First-principles data

According to B3LYP-D4/C-PCM with no outer waters, aqueous C4H15N3²⁺ (singlet, protonated at amine N ×2; ligand, in any protonation state: diethylenetriamine) has a highest harmonic vibrational frequency of 3538 cm⁻¹. At the r²SCAN+rVV10 level, α-cristobalite SiO2(101) with 4.9 Si-CH3 per nm² and adsorbed SiCl4 (not dissociated, surface concentration 0.61E14 cm-2) shows a closest nonbonded contact between adsorbate Cl and surface H of 2.78 Å and a largest Si-Cl bond length change upon adsorption of -0.004 Å. At the transition-state theory on r²SCAN+rVV10 level, the etch step CF3I(g) → CF3 (on 1 O and 2 Sr) + I (on 2 Sr) (CF3I breaking its C-I bond) on SrO termination of the clean tetragonal SrTiO3(001) surface (A = 1.21 nm² per surface cell) (remark: not checked against measurements) shows a log10 of the rate per vacant site in s⁻¹ for barrier crossing from the gas phase, 1 Torr and 250 °C of -5.9, a log10 of the rate per vacant site in s⁻¹ for barrier crossing from the gas phase, 1 Torr and 600 °C of -2.6, a log10 of the kinetic constant in s⁻¹ for the adsorbed molecule passing over the barrier at 25 °C of -15.5, a log10 of the kinetic constant in s⁻¹ for the adsorbed molecule passing over the barrier at 250 °C of -3.3 and a log10 of the kinetic constant in s⁻¹ for the adsorbed molecule passing over the barrier at 600 °C of 3.2. At the RPBE//r²SCAN+rVV10 level, the reaction H(g) + H* → H2(g) (abstraction by a radical) at a surface C atom on H-covered diamond(001)-2×1 (lateral cell area of 1.01 nm²) (remark: not checked against measurements) shows an adsorption energy before reaction (negative if bound) of 0.09 eV, a ΔE_rxn from the separated reactants to the separated products of -0.14 eV, a reaction energy from separated reactants to adsorbed products, before desorption of -0.13 eV and a desorption energy of the gas-phase product of -0.01 eV. At the ωB97X-D3(BJ) level, gaseous Sn(NEtMe)2⁻ (doublet, anion of: bis(ethylmethylamido)tin) shows a Hirshfeld charge of the tin atom of -0.13 e, a Hirshfeld charge on each ethylmethylamido ligand of -0.43 e, a Sn Hirshfeld spin population of 0.79 and a Hirshfeld spin population on each ethylmethylamido ligand of 0.1. According to r²SCAN+rVV10//rev-vdW-DF2, Al(Me-amd)Cl* + Cl* formation from Al(Me-amd)Cl2* on the Al/Sc-terminated (111) facet of Al3Sc (Me-amd: N,N'-dimethylacetamidinate) (remark: this method puts whole depositions too far uphill; a pose with a barely broken bond is lower) has a reaction energy with each species adsorbed separately of -0.36 eV. According to scalar-relativistic PBE0, an isolated pair of neutral Se and Os atoms (lowest electronic state found, head-on collision, by centre-of-mass energy) (remark: not checked against measurements; lacks spin-orbit coupling, which matters here) has a closest-approach distance at 1 eV of 1.758 Å, a closest-approach distance at 3 eV of 1.698 Å, a closest-approach distance at 10 eV of 1.567 Å, a closest-approach distance at 30 eV of 1.387 Å and a closest-approach distance at 100 eV of 1.149 Å. At the LAK on r²SCAN geometries level, InGaZnO4 (space group R3m) doped with 3.1×10²¹ cm⁻³ Ta on 25% of the Ga sites (non-SOC calculation, crystal with distinct Ga and Zn layers, ordered array of charge-neutral dopants, undoped lattice constants from r2SCAN) (remark: not checked against measurements; dopant states pin the Fermi level, so the carrier count is an estimate) shows a magnetic moment per dopant atom of 0.81 Bohr magnetons, a local spin moment m_Ta of 0.52 Bohr magnetons and a magnetic moment on the nearest neighbors of Ta of 0.00 Bohr magnetons. At the r²SCAN with a full core hole level, an O atom (neighbours In at 2.09 Å (which has 6 O), In at 2.15 Å (6 O), In at 2.18 Å (6 O), In at 2.32 Å (6 O)) in amorphous In2O3 (melt-quench model no. 2, without defects, 1 eV smearing, energy calibration from the experimental ZnO peak position) (remark: not checked against measurements; a learned potential made the glass) shows an O K-edge absorption intensity at the top of peak 1 of 2 (as a cross section) of 1.05 Mb and an O K-edge XANES peak height (absolute cross section, 2nd of 2 peaks) of 0.93 Mb. At the r²SCAN+rVV10 level, the reaction N-H* + HfCl4 → N-HfCl3* + HCl (first ligand exchange) on θ-TaN(0001), with a full layer of NH in the places of the next N (lateral cell area of 0.89 nm²) (remark: its electronic state is in doubt) shows a zero-point vibrational energy (ZPVE) correction to the barrier height, measured from the adsorbed state of -0.16 eV and a ZPE correction to the adsorption energy of the unreacted adsorbed state of 0.02 eV. According to transition-state theory on RPBE//r²SCAN+rVV10, the reaction Et* + H* → C2H6 (ligand's removal by adsorbed hydrogen; following C2H6 → Et* + H*) on clean ruthenium (0001) surface (lateral cell area of 1.01 nm²) (remark: not checked against measurements) has a common logarithm of the reaction rate constant over the barrier (s⁻¹) at T = 100 °C of 3.4, a common logarithm of the reaction rate constant over the barrier (s⁻¹) at T = 200 °C of 5.7, a common logarithm of the reaction rate constant over the barrier (s⁻¹) at T = 300 °C of 7.2 and a common logarithm of the reaction rate constant over the barrier (s⁻¹) at T = 400 °C of 8.2. According to DD-r²SCAN, a Si-on-Zr substitution in monoclinic zirconium oxide (spin magnetic moments of 0 and 1 μB in charge states 0 and -1, respectively, metastable in charge state -1) (remark: such values missed their lab check) has an E_opt (vertical), electron photoionization to the conduction band from charge -1 of 1.37 eV.